| formula | space group | system | theory | remark | result |
|---|---|---|---|---|---|
| Lu2VBiO8 | I-4 | - | AM05 | doubtful: it includes the strain energy of another functional's geometry | energy relative to the composition-weighted average of LuVO₄ and LuBiO₄ in their I41/a forms 36.50 meV per atom |
| Sc₈N₅ | R-3m | neutral V_{Sc} defect (site 1 of 4), supercell of 52 atoms | r²SCAN+rVV10 | - | density of electronic states g(E) within roughly 0.4 eV on either side of the Fermi level 0.455 states/eV per atom |